Calculated properties

| Compound | Space group | System | Functional | Result |
|---|---|---|---|---|
| AgMnSnS4 (011) | Imma | Ag termination above 3 S, from the bulk band edges | DFT-r2SCAN | ionization potential 6.23 eV |
| NpAl2 (110) | Fd-3m | NpAl termination above Al | DFT-r2SCAN | work function 3.31 eV |
| Ca5Sb2As2 (100) | Cmce | As termination above 2 Ca, from the bulk band edges | DFT-HSE06 | electron affinity 3.86 eV |
| Sr2AgIrO6 | P-1 | (010) surface, ending in O over O and O, from the bulk band edges | DFT-r2SCAN | electron affinity 4.99 eV |